At the r2SCAN+rVV10 level, PuK2CsCl5 (No. 71) shows a minimum Pu–Cl interatomic distance of 2.70 Å, a minimum K–Cl interatomic distance of 3.04 Å and a minimum Cs–Cl interatomic distance of 3.78 Å. At the DFT-r2SCAN level, Pt2MnW (No. 123) shows a magnetic moment per atom of 0.00 μB per atom. According to DFT-r2SCAN, Mn3Zr3Ge2Si (No. 189) has a modulus of elasticity in shear of 83.7 GPa, an E of 205 GPa, a Poisson coefficient of 0.22, a density of 6.73 g/cm^3, a bulk modulus of 124 GPa and a universal elastic anisotropy index of 0.27. At the DFT-r2SCAN level, Zn4La (No. 63) shows a hyperbolic bandwidth of 0.00 eV and an interband ε2 averaged over 800–2500 nm of 48.